Calculated properties

Formula; Space group; System; Theory; Remark; Result
amorphous InGaZnO4 (cooled at 3 K/ps); -; "In atom (bonded to 7 O; 3.97 Å from the defect) at an O vacancy holding one H (charge +1; as H on metal; the missing O was bonded to 2 In and 2 Zn; nearest metals Zn at 1.9 Å, In at 2.0 Å, Zn at 2.3 Å, In at 2.4 Å and Ga at 3.4 Å)"; HSE06 on r2SCAN geometries; "such values missed their lab check, which had only other elements; a learned potential made the glass"; quadrupole coupling C_Q of ¹¹⁵In -203 MHz
alpha-aluminum(III) oxide; R3̄c; defect pair of a hafnium-for-aluminum substitution and a magnesium-for-aluminum substitution, charge +1, spin 1/2, about C1 symmetry, nucleus: Hf with 6 O at 1.97 to 2.14 Å, part of the defect, 4.34 Å from the atom with the most spin; r2SCAN on HSE06 geometries; -; net spin on the atom (in its Voronoi cell) 0.000 electrons
interstitial boron at the coincidence interface of MoSi₂(110) (tetragonal) with Ru(0001); -; one solute per 1.24 nm² of interface, lattice-matched at 7:19 surface cells with a 4.2° twist, mismatch strain of 1.6% and 1.3% taken up by Ru; r2SCAN; "this method missed its lab check; an idealized interface, with no sites tried inside the Ru; the conductor would break within itself first"; "Rice-Wang change in the work of separation per solute atom (negative if embrittling) (solute on the MoSi2 fracture surface) 0.23 eV; change in the work of separation per area (solute on the MoSi2 fracture surface) 0.03 J/m²"
ZnO (zinc monoxide); -; lead-for-zinc substitution, neutral defects, 1 × 10²⁰ cm⁻³, directionally averaged; HSE06 (partly with r2SCAN force constants) + T-matrix and Boltzmann transport; the same calculation in r2SCAN missed its lab check; "lattice thermal conductivity at 300 K (free paths limited by boundaries to 20 nm) 9.08 W/(m K); lattice thermal conductivity at 300 K (free paths limited by boundaries to 100 nm) 15.4 W/(m K); lattice thermal conductivity at 300 K (free paths limited by boundaries to 1000 nm) 20.9 W/(m K)"
HfSiO4; I41/amd; N on O's site next to Si on Hf's site, charge -2, spin 1/2, about C1 symmetry, nucleus: Si with 1 N at 1.68 Å and 2 O at 1.77 to 1.79 Å, part of the defect and with the most spin; r2SCAN on HSE06 geometries; the isotropic part lacks core polarization; "isotropic ²⁹Si hyperfine coupling a -2089 MHz; axial ²⁹Si hyperfine coupling b (A∥ = a + 2b) -58.9 MHz"
free-standing (110)-cut membrane of rutile-structured TiO₂ (P42/mnm) comprising 6 cationic layers; -; 2×1 cell, bare, 1 Sr and 1 V_O per 38 Å² cell with Sr substituted for Ti, dopants in the middle layers; r2SCAN+rVV10; not checked against measurements; "solution energy (taking up rock-salt SrO and giving off rutile TiO2) 1.161 eV per Sr; magnitude of the change on doping in the vacuum-level step 0.53 eV"
reactant complex of the gas-phase abstraction Rh(Me-amd)(CO)2 + F → Rh(CH3NC(CH2)NCH3)(CO)2 + HF; -; "doublet; Me-amd: N,N'-dimethylacetamidinate"; ωB97X-D3(BJ); -; "entropy at 298 K and 1 bar relative to the separated reactants -131.6 J/(mol K); Rh-F distance (additional bond between the two reactants) 2.10 Å; Rh-F Mayer bond order (additional bond between the two reactants) 0.68; total Hirshfeld charge on the first reactant's atoms 0.43 e; net spin population on the first reactant's atoms 0.81"
glassy GeSe; -; reaction Ge-Ge + CH3OH → Ge-OCH3 + H-Ge of one molecule with one Ge-Ge bond, single bond picked as typical, 2.6 Å, attacked Ge with Se/Ge neighbour counts 3/1, leaving Ge with Se/Ge counts 2/1, angles 94° and 103° to the bond; r2SCAN+rVV10; a learned potential made the glass; zero-point correction to the energy of the molecule beside the bond before it reacts (relative to the free gas and the empty glass) 0.06 eV
an isolated pair of neutral Hf and Tl atoms; -; lowest electronic state found, relative to the separate atoms; scalar-relativistic r2SCAN; "not checked against measurements; lacks spin-orbit coupling, which matters here"; "interaction energy (2 Å apart) 4.544 eV; interaction energy (2.2 Å apart) 1.170 eV; interaction energy (2.4 Å apart) -0.461 eV; interaction energy (2.6 Å apart) -1.180 eV"
clean In0.5Ga0.5As(110); -; "reaction AsH3(g) → AsH2* + H* (dissociative adsorption; AsH2 goes to the Ga atom and H to the As atom) at two bonded surface atoms (bare Ga and bare As), 1.46 nm² cell"; transition-state theory on r2SCAN+rVV10; "this method missed its lab check on barriers; one random arrangement of the alloy"; "log10 of the rate of crossing the barrier in s⁻¹ (from the gas at 1 Torr, per free site, 400 °C) -1.2; log10 of the rate of crossing the barrier in s⁻¹ (from the gas at 1 Torr, per free site, 550 °C) -0.4; log10 of the rate of crossing the barrier in s⁻¹ (from the gas at 1 Torr, per free site, 700 °C) 0.2; log10 of the rate constant of crossing the barrier in s⁻¹ (from the adsorbed state, 400 °C) 4.7; log10 of the rate constant of crossing the barrier in s⁻¹ (from the adsorbed state, 550 °C) 6.1; log10 of the rate constant of crossing the barrier in s⁻¹ (from the adsorbed state, 700 °C) 7.1"
hydroxylated rutile SnO2(110), with 4.7 terminal OH and 4.7 bridging OH per nm²; -; ordered monolayer of the silanetriol C10H7F17O3Si (O-H* + R-Si(OH)3 → O-Si(OH)2R* + H2O, R = 1H,1H,2H,2H-perfluorodecyl); optB88-vdW on rev-vdW-DF2 geometries; "this kind of calculation missed its lab check; sensitive to the slab's thickness; the silanes aren't cross-linked"; packing density with the lowest energy per molecule (out of 2.33 and 3.11) 3.11 molecules/nm²
hydroxylated monoclinic ZrO2(-111), with 4.5 bridging OH per nm²; -; "C atom (bonded to H, 2 C and Zr; one of 2 alike) of intact adsorbed ZrCp(NMe2)3, coverage 0.75 per nm²"; PBEsol ΔSCF on r2SCAN+rVV10 geometries; "not checked against measurements; partly dissociated, with a bond stretched by over 18%; a bond of the surface opens"; core-level C 1s binding-energy shift (relative to C bonded to H, 2 C and Zr in gaseous ZrCp(NMe2)3) -1.48 eV
CH₂C(C)OH on Ir(100); -; -; rev-vdW-DF2; -; "net Bader charge on the adsorbate -0.27 e; work function change on adsorption (one adsorbate per 1.19 nm²) -0.47 eV; highest harmonic wavenumber of the adsorbate 3444 cm-1"
a 5-atom Fe cluster on a free monolayer of MoS2, with one top S in 16 missing; -; lowest form found, unreacted with the surface; r2SCAN+rVV10; "this method missed its lab check; each separated part has a vacancy of its own; rests on an intact structure that is metastable against reacting with the surface"; "energy to detach one atom as an isolated adatom -0.15 eV; energy to split into adsorbed clusters of 3 and 2 atoms 0.73 eV"
amorphous HfO2 with 6.7 OH per nm²; -; N atom (bonded to 2 C and Hf, and to Hf of the surface) of intact adsorbed HfCp(NMe2)3, coverage 0.84 per nm²; HSE06 ΔSCF on r2SCAN+rVV10 geometries; "not checked against measurements; one small patch, and a learned potential made the glass; at best metastable, as a reacted form is lower; a bond of the surface opens"; core-level N 1s binding-energy shift (relative to N bonded to 2 C and Hf in gaseous HfCp(NMe2)3, a mean over 3 such atoms) -0.01 eV
glassy Zn₂SiO₄; -; reaction Zn-O + HCl → Zn-Cl + H-O of one molecule with one Zn-O bond, site: one bond selected for low TS energy, length: 2.04 Å, attacked Zn neighbours: 5 O, leaving O neighbours: 1 Si + 2 Zn, angles to the bond at O: 104°, 125°; PBE0-D3(BJ) on r2SCAN+rVV10 geometries; "a learned potential made the glass; the molecule falls apart with no barrier"; theoretical gap of the cell at Γ (in the product) 4.81 eV
interstitial H in the HfSiO₄/Si(001) interface region; -; 7.9 Å into the Si from interface 2, lower (001) face of Si against HfSiO₄, bonded to 2 Si at charge +1 and to 1 Si at charge -1; HISS; "one site in one model; a metastable level in HSE06; the same calculation in HSE06 missed its lab check"; "transition level above valence band of Si (+1/0) 1.10 eV; transition level above valence band of Si (0/-1) 1.03 eV"
an O vacancy with added H near the interface of Al2O3 on Ge(001); -; 0.4 Å into the amorphous Al2O3 from interface 1, the upper (001) face of Ge against Al2O3; HSE06; "one site in one model; its rebonding leaves an atom further out short of a bond"; "net spin moment (charge state -1) 0.00 μB; length of the H atom's shortest bond, to Ge (charge state -1) 1.526 Å; intrinsic atomic orbital (IAO) charge of the H atom (charge state -1) -0.01 e"
Si(100)-(2×1), with one H on each dimer atom; -; "band of the C-C stretch of CH bonded to two C and Ru (mixed with the bend of CH bonded to two C and Ru; the 2nd highest in wavenumber of 3 such; one mode per cell) at the reacting site after the step Si-H* + Ru(EtCp)(dmpd) → Si-Ru(EtCp)* + Hdmpd (dmpd = 2,4-dimethylpentadienyl), 1.2 nm² cell"; PBEsol; the product may have lower forms; mean length of the stretching bonds 1.426 Å
hcp Ru (112̄1)[11̄00] symmetrical tilt grain boundary containing Mo; -; substitutional solute on the Ru site, 4.77 atoms nm⁻²; LAK + Landauer transport; "the same calculation in r2SCAN missed its lab check on pure metals' clean boundaries; may not be converged"; "specific resistance added to the clean boundary's 0.093 fΩ m²; specific resistance 0.491 fΩ m²; mean electron reflection probability 43.6 %; Landauer conductance per area 0.8877 ×10¹⁵ S/m²"
c-boron nitride; -; platinum in an interstitial position; DD-RSH-CAM; -; distance from the Pt atom to its nearest neighbour, B (charge +2) 1.90 Å
glassy Al₂SiO₅; -; reaction Si-O + H2 → Si-H + H-O of one molecule with one Si-O bond, one representative site: d(Si–O) = 1.62 Å, attacked Si neighbors 5 O, leaving O neighbors 1 Si + 2 Al, ∠Si–O–X = 93°, 132° from this bond; r2SCAN+rVV10; "this method missed its lab check on reaction energies; a learned potential made the glass; other bonds change too; the search is unsure in glasses with a metal; the attacked bond doesn't fully break"; reaction energy (from the free gas and the empty glass, negative if favourable) 1.61 eV
gaseous Cd2I4, the dimer of CdI2; -; from the crystal with space group P3m1, 10 formula units per primitive cell; rev-vdW-DF2; -; dipole moment 0.00 D
amorphous In-Ga-Zn oxide (In:Ga:Zn = 1:4:1); -; "In atom (neighbours O at 2.03, 2.15, 2.16, 2.18, 2.32 and 2.34 Å; nearest metal Ga at 2.97 Å; 2.87 Å from the defect) at interstitial H (charge +1; as a hydroxyl; nearest metals Ga at 2.2 Å, Zn at 2.4 Å, Ga at 2.7 Å, In at 2.8 Å and In at 2.9 Å)"; r2SCAN ΔSCF; "not checked against measurements; a learned potential made the glass; without the cell's charged background, about 0.2 eV higher per unit of positive charge"; core-level In 3d binding-energy shift (relative to its element's mean in the defect-free film) 0.00 eV
Mo (molybdenum); Im3̄m; ordered W-for-Mo substitution (1 per 16 Mo sites), neutral Mo₁₅W supercell, space group Pm-3m, uniaxial tension along [100], transverse stresses relaxed; RPBE; -; "true tensile stress (at 1% tensile strain) 3.78 GPa; true tensile stress (at 2.5% tensile strain) 8.92 GPa; true tensile stress (at 5% tensile strain) 16.2 GPa; true tensile stress (at 7.5% tensile strain) 21.9 GPa; true tensile stress (at 10% tensile strain) 25.8 GPa; true tensile stress (at 11.2% tensile strain) 26.9 GPa"
single copper adatom at the B-type step edge, with its triangular microfacet, on silver (111); -; -; PBEsol; -; energy at the step's foot relative to the terrace -0.616 eV
amorphous In-Zn-O with In:Zn = 1:1; -; "O atom (bonded to 2 In and 2 Zn; 3.53 Å from the defect) at an O vacancy with one H 3.6 Å away (charge -1; as H on metal; the missing O was bonded to 1 In and 3 Zn; the metals nearest to the vacant site are In at 2.0 Å, Zn at 2.1 Å, In at 2.4 Å, In at 2.6 Å and Zn at 3.1 Å)"; LAK on r2SCAN geometries; "such values missed their lab check; a learned potential made the glass; it may ionize in a larger cell; metals trap two of the electrons, and in HSE06 such forms are almost never as stable as charge +1"; quadrupole coupling C_Q of ¹⁷O 2.05 MHz
amorphous In-Zn-O with In:Zn = 2:1; -; "O atom (bonded to 2 In and 2 Zn; 2.99 Å from the defect) at two interstitial H from a split H2 (charge 0; as one H on metal and a hydroxyl; the metals nearest to either H are Zn at 1.6 Å, Zn at 1.7 Å, In at 2.6 Å, Zn at 2.6 Å and In at 2.6 Å)"; HSE06 on r2SCAN geometries; "such values missed their lab check; a learned potential made the glass"; quadrupole coupling C_Q of ¹⁷O 1.91 MHz
the gas-phase reaction Zr(OH)(OMe)3 → Zr(OH)(OMe)2 + OMe; -; -; a collision-limit estimate on ωB97M-V//PBE0-D3(BJ); not checked against measurements; "log10 of an upper bound on the high-pressure rate constant in s⁻¹ (200 °C) -32.9; log10 of an upper bound on the high-pressure rate constant in s⁻¹ (300 °C) -23.9; log10 of an upper bound on the high-pressure rate constant in s⁻¹ (400 °C) -17.5"
4H-carborundum; -; defect pair of a chlorine-for-carbon substitution and a carbon interstitial, C_h site, net magnetic moment 1 μB when the charge is 0 and 0 μB when it is -1; DD-r2SCAN + one-dimensional multiphonon theory with HSE06 coupling; "it has rearranged away from the named sites; such values missed their lab check badly, and real capture can be far faster"; direct multiphonon capture cross-section at 300 K (electron capture at charge 0) 2.4e-14 cm²
(100) surface of Si₀.₅Ge₀.₅ in the 2×1 reconstruction with one F at each end of every dimer; -; etch step (*Ge)(*GeF)(*Si)SiF + F2(g) → (*GeF)(*Si)SiF2 + *GeF (F2 breaking the Si-Ge back bond), Si site with initial bond lengths Si–F 1.59 Å, Si–Si 2.35 Å, Si–Ge 2.39 and 2.47 Å, cleavage of the 2.39 Å bond, 1.22 nm² surface cell; HSE06-D3(BJ)//r2SCAN+rVV10; "its k-points omit Γ, so the gap may be too wide; one random arrangement of the alloy"; "theoretical gap of the thin slab with its surface states (before the step) 1.82 eV; highest occupied level of the slab (before the step, relative to vacuum) -7.36 eV; lowest unoccupied level of the slab (before the step, relative to vacuum) -5.54 eV; theoretical gap of the thin slab with its surface states (after the step, with any gaseous product gone) 2.06 eV; highest occupied level of the slab (after the step, with any gaseous product gone, relative to vacuum) -7.48 eV; lowest unoccupied level of the slab (after the step, with any gaseous product gone, relative to vacuum) -5.43 eV"
argutite (germanium(IV) oxide); -; zinc-for-germanium substitution, total magnetic moment 1 μB for q = -1 and 0 μB for q = -2; r2SCAN; such barriers missed their lab check, and real ones can be far lower; "classical capture barrier from the configuration-coordinate curves (electron capture at charge -1) 0.53 eV; Marcus capture barrier (electron capture at charge -1) 0.72 eV; Marcus capture barrier (hole capture at charge -2) 0.00 eV"